First-principles data

According to PBE+D3(BJ), ordered AlAs0.8Sb0.2 in I-4m2 (+1% (001) biaxial strain) has a theoretical direct band gap of 1.217 eV.